compound & case & functional & remark & result \\
\hline
amorphous InGaZnO4 (cooled at 270 K/ps) & O atom (bonded to 3 In and 1 Ga; to 2 In and 1 Ga without the defect; 3.55 Å from the defect) at an O vacancy holding one H (charge -1; as H on metal; the missing O was bonded to 2 In and 2 Zn; nearest metals Zn at 1.9 Å, In at 2.0 Å, In at 2.5 Å, Zn at 2.8 Å and In at 3.5 Å) & r2SCAN meta-GGA & such values missed their lab check; a learned potential made the glass; metals trap two of the electrons, and in HSE06 such forms are almost never as stable as charge +1; includes a lasting rearrangement of the glass; the sign means little, as η is near 1 & quadrupole coupling C_Q of ¹⁷O -3.47 MHz; field-gradient asymmetry η 0.93 \\
amorphous In-Ga-Zn-O (In:Ga:Zn = 1:1:2) & O atom (bonded to 2 In, 1 Ga and 1 Zn at 1.78 to 2.31 Å), defect-free, quenched sample 6 & LAK on r2SCAN geometries & such values missed their lab check; a learned potential made the glass & quadrupole coupling C_Q of ¹⁷O -3.21 MHz \\
amorphous oxide of Ga and Zn in the atomic ratio 2:1 & O atom (bonded to 2 Ga and 1 Zn; 3.62 Å from the defect) at interstitial H (charge +1; as a hydroxyl; nearest metals Zn at 2.3 Å, Ga at 2.4 Å, Zn at 2.6 Å, Zn at 2.8 Å and Ga at 3.1 Å) & HSE06 on r2SCAN geometries & such values missed their lab check; a learned potential made the glass & quadrupole coupling C_Q of ¹⁷O 5.71 MHz \\
amorphous In-Ga-Zn-O (In:Ga:Zn = 2:2:1) & O atom (bonded to 2 Ga and 1 Zn at 1.86 to 2.13 Å), defect-free, quenched sample 2 & r2SCAN with semicore states & such values missed their lab check; a learned potential made the glass & quadrupole coupling C_Q of ¹⁷O 4.68 MHz \\
amorphous oxide of In and Zn in the atomic ratio 1:1 & O atom (neighbours Zn at 1.98 Å (which has 4 O), In at 2.14 Å (5 O), In at 2.15 Å (5 O), In at 2.22 Å (5 O); 2.43 Å from the defect) at an O vacancy holding one H (charge +1; as H on metal; the missing O was bonded to 4 In; nearest metals In at 2.1 Å, In at 2.1 Å, In at 2.4 Å, In at 2.5 Å and In at 3.6 Å) & HSE06 on r2SCAN geometries & such values missed their lab check; a learned potential made the glass & quadrupole coupling C_Q of ¹⁷O 1.73 MHz; field-gradient asymmetry η 0.71 \\
amorphous In-Ga-Zn-O (In:Ga:Zn = 2:1:2) & O atom (bonded to 1 In and 2 Zn at 1.82 to 2.09 Å), defect-free, quenched sample 2 & r2SCAN with semicore states & such values missed their lab check; a learned potential made the glass & quadrupole coupling C_Q of ¹⁷O 5.24 MHz \\
amorphous In-Ga-Zn-O (In:Ga:Zn = 1:1:4) & O atom (bonded to 2 In, 1 Ga and 1 Zn; 3.07 Å from the defect) at interstitial H (charge -1; as a hydroxyl; nearest metals Ga at 2.5 Å, Zn at 2.7 Å, In at 2.8 Å, Ga at 3.4 Å and Zn at 3.6 Å) & HSE06 on r2SCAN geometries & such values missed their lab check; a learned potential made the glass; metals trap two of the electrons, and in HSE06 such forms are almost never as stable as charge +1; includes a lasting rearrangement of the glass; the sign means little, as η is near 1 & quadrupole coupling C_Q of ¹⁷O 3.42 MHz \\
In2O3 with an amorphous structure & O atom (bonded to 4 In; 3.26 Å from the defect) at interstitial H (charge +1; as a hydroxyl; nearest metals In at 2.5 Å, In at 2.5 Å, In at 2.6 Å, In at 2.7 Å and In at 2.8 Å) & r2SCAN meta-GGA & such values missed their lab check; a learned potential made the glass & quadrupole coupling C_Q of ¹⁷O 2.04 MHz; field-gradient asymmetry η 0.37 \\
amorphous In-Ga-Zn-O (In:Ga:Zn = 4:1:1) & O atom (bonded to 2 In and 1 Zn at 1.96 to 2.07 Å), defect-free, quenched sample 2 & LAK on r2SCAN geometries & such values missed their lab check; a learned potential made the glass & quadrupole coupling C_Q of ¹⁷O 5.02 MHz \\